First-principles data

formula & functional & remark & tantalum-chlorine distance in the activated complex (bond being broken) [Å] & Cl-Si bond length in the transition state (forming bond) [Å] & magnitude of the imaginary frequency at the transition state in the rigid-slab approximation [cm⁻¹] & net adsorbate charge at the transition state from Bader analysis [e] & ZPE correction to E_a,fwd [eV] \\
\hline
surface step TaCl5* + SiH3* → TaCl4* + SiH3Cl* on the silicon-terminated (10-12) face of TaSi2 & rev-vdW-DF2 & the barrier may be far too high, as the path may not begin at the reactant's lowest pose; further bonds break past the saddle & 2.61 & 2.57 & 162 & -0.93 & -0.02 \\